Simulation summary

Fe5Si3 (P63/mcm)
functional: PW91
net magnetic moment μ: 0.90 Bohr magnetons per atom
observed: saturation moment per atom = 0.606 μB (D8_8 (Mn5Si3 type), 0 K)

SrCaFeNbO6 (F-43m, No. 216), at 20 gigapascals
functional: PBEsol
net magnetic moment μ: 0.10 Bohr magnetons per atom

BaMnO3 (barium manganese trioxide) (P63mc, No. 186), moments aligned ferromagnetically
functional: r²SCAN
net magnetic moment μ: 0.60 Bohr magnetons per atom

Bi2RuAlO6 (Fm-3m, No. 225)
functional: PBEsol
remark: doubtful
net magnetic moment μ: 0.06 Bohr magnetons per atom

K2LiCr3F12 (R-3m)
functional: PBE+U
net magnetic moment μ: 0.50 Bohr magnetons per atom

TiFePtNi (Pmmm, No. 47), constrained to the MnFePtNi lattice
functional: PBE
net magnetic moment μ: 0.47 Bohr magnetons per atom

BaMnPb2 (I4/mmm, No. 139)
functional: PBEsol
net magnetic moment μ: 0.00 Bohr magnetons per atom

FeCo3P4O16 (Pm)
functional: r²SCAN
net magnetic moment μ: 0.04 Bohr magnetons per atom

Co3Ni3Cd2N2 (Pmmm, No. 47)
functional: PBE
net magnetic moment μ: 0.35 Bohr magnetons per atom

HCrO2 (Cmcm, No. 63)
functional: PBE+U
net magnetic moment μ: 0.75 Bohr magnetons per atom

CoAgAl (P3m1, No. 156)
functional: PBE+D2
net magnetic moment μ: 0.39 Bohr magnetons per atom

Ba2HfRuO6 (P4/mmm, No. 123), +1.6% (001) biaxial strain
functional: PBEsol
remark: not the ground state
net magnetic moment μ: 0.19 Bohr magnetons per atom

Sc2Os2O7 (Fd-3m, No. 227)
functional: SCAN
net magnetic moment μ: 0.36 Bohr magnetons per atom

Tl2MnCoBr6 (P-3m1, No. 164)
functional: PBE
net magnetic moment μ: 0.78 Bohr magnetons per atom

NdLaCo10 (Pmmm, No. 47)
functional: PBE
net magnetic moment μ: 1.40 Bohr magnetons per atom

Mn6GaAgN2 (Fm-3m, No. 225)
functional: r²SCAN
net magnetic moment μ: 1.82 Bohr magnetons per atom

K6NaCrAs4 (Pmn21, No. 31)
functional: PBE
net magnetic moment μ: 0.08 Bohr magnetons per atom

NiRu (P4/mmm), on the lattice of NiFe
functional: PBE
net magnetic moment μ: 0.00 Bohr magnetons per atom

MnPS3 (manganese thiophosphate), nanosheet, constrained to the MnPSe3 lattice
functional: PBEsol
net magnetic moment μ: 0.95 Bohr magnetons per atom

YCrGe3 (P63/mmc, No. 194), moments aligned ferromagnetically
functional: WC
net magnetic moment μ: 0.26 Bohr magnetons per atom

Li2ScFeF7 (Imma)
functional: PBE+U
net magnetic moment μ: 0.00 Bohr magnetons per atom

CoCu (Pmm2, No. 25), -1.5% (001) biaxial strain
functional: PBEsol
net magnetic moment μ: 0.77 Bohr magnetons per atom

SrRuO3 (monostrontium ruthenate) (Imma, No. 74)
functional: PBE
net magnetic moment μ: 0.39 Bohr magnetons per atom
observed: SrRuO3 (orthorhombic): saturation moment per atom = 0.28 μB (low temperature)

FePt2Li (P4/mmm, No. 123)
functional: PBE
remark: not the ground state
net magnetic moment μ: 0.95 Bohr magnetons per atom

AsVSe4 (P-6m2, No. 187)
functional: r²SCAN+rVV10
net magnetic moment μ: 0.17 Bohr magnetons per atom

Li2MnF4 (Cmmm), +1% biaxial strain in the (001) plane
functional: PBE+U
net magnetic moment μ: 0.71 Bohr magnetons per atom

spinel manganese thiochromite
functional: PBEsol
remark: not the ground state
net magnetic moment μ: 1.57 Bohr magnetons per atom
observed: saturation moment per atom = 0.171 μB (spinel, 1.5 K, extrapolated to zero field, magnetization)

CoNiB2 (P4/mmm)
functional: LDA
net magnetic moment μ: 0.12 Bohr magnetons per atom

MnFeNi6 (P4/mmm, No. 123), at 5 gigapascals
functional: WC
net magnetic moment μ: 1.17 Bohr magnetons per atom

Mn3TeO6 (trimanganese tellurate) (R-3, No. 148), under biaxial strain of -2.25% in the (11-20) plane, other dimensions fixed
functional: PBEsol
remark: not the ground state
net magnetic moment μ: 1.50 Bohr magnetons per atom

Hf2CoNiSi2 (R3m, No. 160), uniaxially strained by +1% along [0001]
functional: LDA
net magnetic moment μ: 0.00 Bohr magnetons per atom

Ni2Fe2N (P4/mmm, No. 123)
functional: r²SCAN
net magnetic moment μ: 1.32 Bohr magnetons per atom